DFT results

LAK on r2SCAN geometries predicts that an O atom (bonded to 2 In and 1 Zn; to 3 In without the defect; 3.43 Å from the defect) at an O vacancy holding two H (charge 0; as two H on metals; the missing O was bonded to 1 In, 1 Ga and 1 Zn; nearest metals Ga at 1.8 Å, Zn at 2.2 Å, In at 2.3 Å, Zn at 2.8 Å and Ga at 3.6 Å) in InGaZnO<sub>4</sub> in the amorphous phase (remark: such values missed their lab check; a learned potential made the glass; includes a lasting rearrangement of the glass) has a ¹⁷O quadrupolar coupling constant C_Q of 5.16 MHz.